Simulation summary

Compound, Space group, System, Theory, Remark, ΔE_sub [eV]
A15 Nb3Al, Pm-3n, "Rh substituting for Nb, 1 in 24", SOGGA, doubtful: it includes the strain energy of another functional's geometry, -1.25
anatase TiO2, I41/amd, "Au substituting for Ti, 1 in 10", DFT-HSE06, -, 12.38
tetragonal Sr3GeO5, #140, "B incorporated on the Ge sublattice, 1 in every 4 substituted", DFT-r2SCAN, -, 0.10
cubic MnMoWV, #216, "Nb incorporated on the vanadium sublattice, 1 in every 8 substituted", mBEEF, doubtful: it includes the strain energy of another functional's geometry, 0.30
rhombohedral In2YKCl6, #146, "Tl incorporated on the In sublattice (site 2 of 2), 1 in every 6 substituted", AM05, doubtful: it includes the strain energy of another functional's geometry, -0.49
tetragonal Nb5Se4, #87, "Co incorporated on the Nb sublattice (12-fold site), 1 in every 15 substituted", DFT-HSE06, -, 0.97
rhombohedral AlPtMo3Nb3, #146, "Zn incorporated on the Al sublattice, 1 in every 4 substituted", DFT-PBEsol, -, 0.87
AlSBr, C2/m, "Mg substituting for Al, 1 in 12", DFT (LDA), doubtful: it includes the strain energy of another functional's geometry, 1.33
Ti4GaGeN2, P-6m2, "Pb substituting for Ga, 1 in 4", MACE-MPA-0 (machine-learned potential), -, 1.20
monoclinic Al4In4P7As, #6, "Ge incorporated on the In sublattice (site 3 of 4), 1 in every 8 substituted", DFT-PBEsol, -, 0.97
trigonal Ni7Fe2, #162, "Mn incorporated on the Ni sublattice (next to 6 Fe and 6 Ni), 1 in every 21 substituted", SevenNet-0 (machine-learned potential), -, 0.40
rhombohedral Bi2MnGeS6, #146, "Mg incorporated on the Bi sublattice (site 1 of 2), 1 in every 6 substituted", BEEF-vdW, not the ground state; doubtful: it includes the strain energy of another functional's geometry, -1.37